According to MACE-MPA-0 (machine-learned potential), ordered Mg0.5Zn0.5O [P3m1] (ordering with P3m1 symmetry, 33% of pairs unlike) has an energy relative to the P3m1 ordering with 17% unlike pairs of -2.029 meV atom⁻¹.
At the PBEsol level, Al2GaN3 [P3m1] (ordering with P3m1 symmetry, 33% of pairs unlike) shows an energy relative to the P3m1 ordering with 17% unlike pairs of 1.017 meV atom⁻¹.